Relaxed structures from a DFT study of these cases, among others:
- MoO2Cl2 adsorbed on a full inhibitor layer of (dimethylamino)dimethyl(octyl)silane (bound by SiMe2(nOct)(NMe2) → SiC12H28N* + ½ H2; 2.6 per nm²) on bare Mo(110)
- the reaction MoO2Cl2 → MoOCl2* + O* at a full inhibitor layer of (dimethylamino)dimethyl(octyl)silane (bound by SiMe2(nOct)(NMe2) → SiC12H28N* + ½ H2; 2.6 per nm²) on bare Mo(110)
- the reaction [C12H28NSi]* + MoO2Cl2 → Cl* + [C12H28NSi]MoO2Cl* at a full inhibitor layer of (dimethylamino)dimethyl(octyl)silane (bound by SiMe2(nOct)(NMe2) → SiC12H28N* + ½ H2; 2.6 per nm²) on bare Mo(110)
- the reaction MoO2Cl2 → MoO2Cl* + Cl* at a full inhibitor layer of (dimethylamino)dimethyl(octyl)silane (bound by SiMe2(nOct)(NMe2) → SiC12H28N* + ½ H2; 2.6 per nm²) on bare Mo(110)
- MoO2Cl2 adsorbed on a full inhibitor layer of (dimethylamino)dimethyl(octyl)silane (bound by SiMe2(nOct)(NMe2) → SiC12H28N* + ½ H2; 2.6 per nm²), less one molecule per cell, on bare Mo(110)
- the reaction MoO2Cl2 → MoO2Cl* + Cl* at a full inhibitor layer of (dimethylamino)dimethyl(octyl)silane (bound by SiMe2(nOct)(NMe2) → SiC12H28N* + ½ H2; 2.6 per nm²), less one molecule per cell, on bare Mo(110)
- the reaction MoO2Cl2 → MoOCl2* + O* at a full inhibitor layer of (dimethylamino)dimethyl(octyl)silane (bound by SiMe2(nOct)(NMe2) → SiC12H28N* + ½ H2; 2.6 per nm²), less one molecule per cell, on bare Mo(110)
- the reaction MoO2Cl2 → MoO2Cl2* (between the inhibitors) at a full inhibitor layer of (dimethylamino)dimethyl(octyl)silane (bound by SiMe2(nOct)(NMe2) → SiC12H28N* + ½ H2; 2.6 per nm²), less one molecule per cell, on bare Mo(110)

They can include metastable forms and reference structures, such as a clean host or a free molecule. Learned potentials proposed many of the starting structures, and made any amorphous part.

A slab (C36H84Mo88N3Si3), relaxed in r2SCAN+rVV10 with the first 44 atoms held:
214
Lattice="12.9631 0 0 -6.1003 11.8623 0 0 0 30" pbc="T T F"
Mo 6.482 0 6
Mo 9.15 0.539 6
Mo 11.819 1.078 6
Mo 1.525 1.618 6
Mo 4.194 2.157 6
Mo 6.863 2.696 6
Mo 9.532 3.235 6
Mo -0.762 3.774 6
Mo 1.906 4.314 6
Mo 4.575 4.853 6
Mo 7.244 5.392 6
Mo -3.05 5.931 6
Mo -0.381 6.47 6
Mo 2.288 7.01 6
Mo 4.957 7.549 6
Mo 7.625 8.088 6
Mo -2.669 8.627 6
Mo 0 9.166 6
Mo 2.669 9.706 6
Mo 5.338 10.245 6
Mo -4.957 10.784 6
Mo -2.288 11.323 6
Mo 0 0 8.223
Mo 2.669 0.539 8.223
Mo 5.338 1.078 8.223
Mo 8.007 1.618 8.223
Mo 10.676 2.157 8.223
Mo 0.381 2.696 8.223
Mo 3.05 3.235 8.223
Mo 5.719 3.774 8.223
Mo 8.388 4.314 8.223
Mo -1.906 4.853 8.223
Mo 0.763 5.392 8.223
Mo 3.431 5.931 8.223
Mo 6.1 6.47 8.223
Mo 8.769 7.01 8.223
Mo -1.525 7.549 8.223
Mo 1.144 8.088 8.223
Mo 3.813 8.627 8.223
Mo 6.482 9.166 8.223
Mo -3.813 9.706 8.223
Mo -1.144 10.245 8.223
Mo 1.525 10.784 8.223
Mo 4.194 11.323 8.223
Mo 6.458 0.027 10.412
Mo 9.525 3.224 10.422
Mo 4.572 4.852 10.45
Mo 4.969 7.538 10.431
Mo -0.003 9.201 10.442
Mo -4.942 10.753 10.444
Mo 9.141 0.531 10.488
Mo 11.812 1.049 10.464
Mo 1.517 1.609 10.467
Mo 4.191 2.189 10.467
Mo 6.875 2.702 10.463
Mo -0.752 3.786 10.481
Mo 1.902 4.322 10.453
Mo 7.234 5.382 10.484
Mo 9.907 5.924 10.471
Mo -0.368 6.478 10.471
Mo 2.279 6.999 10.474
Mo 7.623 8.095 10.453
Mo -2.663 8.619 10.466
Mo 2.671 9.718 10.454
Mo 5.333 10.251 10.493
Mo -2.295 11.332 10.456
Mo 5.364 1.064 12.548
Mo 6.036 6.502 12.545
Mo 12.911 0.025 12.622
Mo 2.685 0.541 12.592
Mo 8.023 1.621 12.595
Mo 10.655 2.098 12.563
Mo 0.447 2.694 12.584
Mo 3.055 3.237 12.587
Mo 8.362 4.348 12.623
Mo -1.888 4.858 12.551
Mo 3.392 5.912 12.575
Mo 8.821 6.991 12.638
Mo -1.522 7.582 12.588
Mo 3.805 8.638 12.577
Mo 6.487 9.206 12.6
Mo -3.842 9.719 12.582
Mo -1.133 10.245 12.582
Mo 1.502 10.801 12.595
Mo 1.16 8.065 12.717
Mo 5.741 3.755 12.754
Mo 0.763 5.411 12.824
Mo 4.144 11.255 12.855
C 2.315 9.491 14.062
C -0.626 1.528 14.29
H 3.404 9.223 14.381
H 11.341 2.085 14.467
H 0.12 2.296 14.636
C 8.597 5.436 14.56
H 8.744 6.554 14.698
H 5.384 6.933 14.746
H -1.668 5.868 14.979
N 6.063 3.754 15.132
H 9.462 5.006 15.074
N 0.35 5.292 15.115
Si 0.894 7.073 15.075
H 1.914 9.709 15.059
H 6.172 1.636 15.248
H 7.737 2.47 15.152
H -1.402 4.12 15.223
H 7.423 10.278 15.302
H 2.09 0.474 15.433
H -3.046 10.096 15.423
H 9.547 1.5 15.504
H 4.163 2.927 15.518
H 2.159 4.298 15.549
H 4.216 4.697 15.493
C -1.051 5.125 15.497
N 4.445 11.5 15.539
H 8.489 0.097 15.629
C 6.733 2.515 15.584
Si 7.086 5.184 15.602
C 6.019 6.708 15.626
H -1.401 8.053 15.6
Si 12.143 0.415 15.772
C 4.751 3.804 15.81
H 6.662 7.58 15.785
H 3.146 7.8 15.833
H 0.71 3.39 15.944
C 1.154 4.386 15.948
H -0.982 11.007 15.882
C 9.441 0.516 15.966
H 5.03 9.5 15.953
H 2.929 6.117 16.11
C -0.419 8.006 16.08
C -5.587 11.012 16.118
C 2.425 7.081 16.223
H -0.072 9.039 16.173
C -4.213 11.664 16.286
H 3.37 9.907 16.423
C 4.392 10.28 16.371
C -3.073 10.658 16.368
H 4.284 0.548 16.488
H 5.315 6.644 16.46
H -1.204 5.258 16.58
C -1.717 11.326 16.632
H 6.812 2.483 16.679
H 4.863 3.808 16.905
H 1.188 4.728 16.992
H 7.117 10.462 17.032
H 9.415 0.635 17.058
H 9.042 6.61 17.085
H -0.54 7.603 17.091
H 1.898 0.438 17.181
H 11.38 2.364 17.166
H -3.289 9.919 17.152
C 12.026 1.495 17.314
H 8.428 4.096 17.361
C 7.703 4.923 17.369
H 4.71 10.484 17.405
H 0.864 11.523 17.512
H 0.052 1.865 17.595
C 2.212 7.353 17.716
C 8.408 6.189 17.879
H 1.939 8.407 17.865
C -1.172 11.052 18.028
H 6.909 4.626 18.066
H 1.365 6.777 18.111
H 7.664 6.963 18.106
H 4.33 7.453 18.055
H 11.639 0.937 18.172
H -1.04 9.971 18.153
H 6.093 0.983 18.265
C 0.147 11.759 18.311
H 3.602 5.926 18.495
C 3.453 7.012 18.54
H -2.272 7.509 18.631
H -1.916 11.353 18.778
H 9.975 5.125 18.889
H 5.755 8.688 19.04
C 9.287 5.954 19.103
H -5.155 10.197 19.15
H 8.902 0.116 19.244
C -2.866 7.183 19.496
H 3.438 9.579 19.459
H 5.467 11.111 19.541
H -3.545 8.016 19.726
H 0.968 10.316 19.668
C 0.754 11.391 19.658
H 8.668 5.625 19.948
C 8.12 0.309 19.984
H 7.929 1.386 19.986
C 3.397 7.487 19.995
C 5.44 9.024 20.036
C 7.468 10.557 20.125
H -0.394 8.337 20.156
C 3.924 8.91 20.181
H -5.158 11.59 20.233
C 5.955 10.441 20.258
H 2.361 7.427 20.351
H 0.008 11.553 20.444
H -1.312 6.059 20.472
H 3.978 6.815 20.636
C -1.941 6.935 20.681
H 5.925 8.345 20.75
H -4.989 9.958 20.887
H 8.521 0.037 20.962
C -1.047 8.123 21.014
H -1.665 9.021 21.152
H 3.642 9.282 21.172
H 5.641 10.789 21.249
H -2.543 6.674 21.561
H 1.377 9.318 21.786
H 0.428 7.006 22.109
C -0.195 7.897 22.257
C 0.688 9.088 22.603
H 0.086 9.983 22.784
H -0.853 7.668 23.104
H 1.284 8.9 23.499

A slab (C36Cl2H84Mo89N3O2Si3), relaxed in r2SCAN+rVV10 with the first 44 atoms held:
219
Lattice="12.9631 0 0 -6.1003 11.8623 0 0 0 32.5" pbc="T T F"
Mo 6.482 0 6
Mo 9.15 0.539 6
Mo 11.819 1.078 6
Mo 1.525 1.618 6
Mo 4.194 2.157 6
Mo 6.863 2.696 6
Mo 9.532 3.235 6
Mo -0.762 3.774 6
Mo 1.906 4.314 6
Mo 4.575 4.853 6
Mo 7.244 5.392 6
Mo -3.05 5.931 6
Mo -0.381 6.47 6
Mo 2.288 7.01 6
Mo 4.957 7.549 6
Mo 7.625 8.088 6
Mo -2.669 8.627 6
Mo 0 9.166 6
Mo 2.669 9.706 6
Mo 5.338 10.245 6
Mo -4.957 10.784 6
Mo -2.288 11.323 6
Mo 0 0 8.223
Mo 2.669 0.539 8.223
Mo 5.338 1.078 8.223
Mo 8.007 1.618 8.223
Mo 10.676 2.157 8.223
Mo 0.381 2.696 8.223
Mo 3.05 3.235 8.223
Mo 5.719 3.774 8.223
Mo 8.388 4.314 8.223
Mo -1.906 4.853 8.223
Mo 0.763 5.392 8.223
Mo 3.431 5.931 8.223
Mo 6.1 6.47 8.223
Mo 8.769 7.01 8.223
Mo -1.525 7.549 8.223
Mo 1.144 8.088 8.223
Mo 3.813 8.627 8.223
Mo 6.482 9.166 8.223
Mo -3.813 9.706 8.223
Mo -1.144 10.245 8.223
Mo 1.525 10.784 8.223
Mo 4.194 11.323 8.223
Mo 1.884 4.322 10.45
Mo 4.546 4.877 10.417
Mo 4.97 7.545 10.425
Mo 7.624 8.108 10.419
Mo -0.007 9.194 10.444
Mo -4.94 10.758 10.423
Mo 6.468 0.031 10.455
Mo 9.14 0.526 10.48
Mo 11.797 1.049 10.459
Mo 1.512 1.603 10.456
Mo 4.182 2.177 10.458
Mo 6.878 2.693 10.499
Mo 9.512 3.232 10.465
Mo -0.752 3.772 10.482
Mo 7.26 5.409 10.46
Mo 9.912 5.914 10.463
Mo -0.37 6.467 10.47
Mo 2.261 7.01 10.477
Mo -2.658 8.61 10.457
Mo 2.661 9.722 10.481
Mo 5.339 10.246 10.471
Mo -2.284 11.326 10.456
Mo 12.888 0.009 12.598
Mo 2.655 0.437 12.558
Mo 10.619 2.084 12.596
Mo 0.451 2.669 12.571
Mo 3.033 3.139 12.597
Mo 5.772 3.879 12.589
Mo -1.909 4.879 12.586
Mo 3.436 5.885 12.555
Mo 6.135 6.558 12.555
Mo 8.81 6.963 12.609
Mo -1.468 7.551 12.593
Mo 3.835 8.665 12.576
Mo 6.488 9.187 12.583
Mo -3.825 9.663 12.586
Mo -1.128 10.196 12.576
Mo 1.49 10.768 12.628
Mo 5.339 0.96 12.728
Mo 8.037 1.7 12.73
Mo 1.16 7.997 12.726
Mo 8.369 4.333 12.784
Mo 0.809 5.358 12.836
Mo 4.194 11.262 12.804
O 4.585 2.677 13.855
C 2.263 9.356 14.069
O 6.841 1.053 14.338
C -0.609 1.497 14.291
H 3.329 9.094 14.415
H 11.364 2.044 14.503
C 9.322 5.513 14.497
H -3.395 6.642 14.484
Cl 5.097 5.53 14.579
H 0.131 2.249 14.669
H 10.328 5.063 14.679
Mo 6.377 2.875 14.773
H 1.836 9.66 15.035
H -3.207 9.809 14.977
H 2.187 0.27 15.149
N 0.836 5.053 15.142
Si 1.283 6.868 15.097
H 2.813 4.262 15.199
H 7.386 10.137 15.233
H 7.034 7.398 15.319
H 9.456 1.147 15.377
N 4.555 11.295 15.438
H 1.551 3.092 15.537
H -0.832 3.827 15.591
H -1.015 7.796 15.645
H -0.959 10.065 15.605
H -1.481 11.736 15.593
Si 12.2 0.305 15.716
C 1.85 4.133 15.687
H -1.134 5.568 15.666
H 2.474 11.538 15.714
H 3.588 7.578 15.793
H 5.256 9.307 15.753
C 9.504 0.207 15.922
C -0.405 4.793 15.873
C -3.071 10.332 15.946
C -5.508 10.918 16.004
C -4.084 11.463 16.015
H 9.125 2.9 16.095
C -0.049 7.7 16.148
C -1.627 10.778 16.101
Si 8.459 5.542 16.152
C 2.811 6.956 16.241
C 4.602 10.043 16.223
H 3.256 5.963 16.257
C 7.467 7.113 16.282
H 3.6 9.625 16.305
H 0.294 8.708 16.383
N 7.412 4.076 16.455
Cl 4.812 2.267 16.618
H 8.157 7.912 16.569
H -3.311 9.576 16.707
H 7.734 2.001 16.767
C 8.298 2.941 16.805
H 1.981 4.289 16.767
H 2.194 0.225 16.898
H 9.563 0.394 17.002
H -0.215 4.782 16.956
H 6.672 7.073 17.026
H 7.258 10.42 16.963
H 6.642 0.143 17.08
H -0.192 7.182 17.098
H 11.356 2.169 17.177
C 12.046 1.328 17.288
H 5.667 4.94 17.3
H 4.95 10.228 17.25
H -2.458 4.831 17.353
H -2.343 7.41 17.418
H 0.064 1.74 17.545
C 6.562 4.422 17.635
C 9.656 5.468 17.626
C -1.251 10.933 17.569
C 2.616 7.367 17.705
H 0.838 10.381 17.69
H 8.697 3.029 17.819
H 2.436 8.447 17.794
C 0.211 11.274 17.826
H 4.742 7.264 17.985
H -1.869 11.728 18.001
H 11.709 0.734 18.143
H 1.733 6.886 18.143
H -1.509 10.014 18.109
H 6.261 3.518 18.153
C -2.784 6.786 18.201
H 7.112 5.07 18.326
H 9.168 4.933 18.447
C 3.84 6.961 18.53
H 3.867 5.867 18.561
H -3.619 7.366 18.611
H -4.445 9.737 18.834
H -0.966 5.884 18.919
H 6.312 8.433 18.873
H 8.485 0.852 18.954
H -0.548 8.308 19.081
C 0.418 11.832 19.229
H 5.992 0.929 19.295
C -1.756 6.543 19.305
H 4.117 9.578 19.296
H 6.319 10.894 19.257
C 7.979 0.145 19.618
H 2.418 11.058 19.553
C -4.709 10.135 19.818
C 3.877 7.532 19.948
C -1.117 7.803 19.871
C 6.065 8.848 19.858
H -4.24 11.117 19.91
H -0.071 11.167 19.949
C 4.551 8.901 20.043
C 6.743 10.206 19.996
H -2.238 5.98 20.115
H -1.9 8.508 20.177
H 2.852 7.599 20.327
H 8.086 0.517 20.639
H 4.404 6.842 20.617
H 6.492 8.154 20.593
H -4.259 9.478 20.567
H 0.563 6.79 20.757
H 1.104 9.218 20.757
H 4.333 9.349 21.019
H 6.503 10.633 20.976
C -0.193 7.529 21.051
C 0.498 8.784 21.564
H -0.26 9.54 21.807
H -0.766 7.068 21.865
H 2.146 7.81 22.544
H 2.651 10.284 22.479
C 1.38 8.556 22.784
C 2.042 9.838 23.269
H 0.777 8.122 23.59
H 1.292 10.579 23.558
H 2.687 9.662 24.131
